DFT results

Formula; Case; Theory; Remark; Parent bulk phase energy with the monoclinic (P21/c) bulk set to zero [meV per cation]
substrate-free Hf0.5Zr0.5O2 film with a thickness of 6 cation layers, cut parallel to the (001) plane of the polar Pca21 crystal; pristine surfaces, after in-plane lattice relaxation, polar axis [001], Hf and Zr occupying alternate planes, areas and face polarity assigned from the unrelaxed cut; LDA on r2SCAN+rVV10 geometries; not checked against measurements; 43.9
free-standing HfO2 slab (parent phase: tetragonal P42/nmc, orientation: (100), cation layers: 8); reference cell for hkl: 3.6 × 3.6 × 5.2 Å, adsorbate loading per face: 1 HF per 37 Å²; r2SCAN on r2SCAN+rVV10 geometries; not checked against measurements; 147.5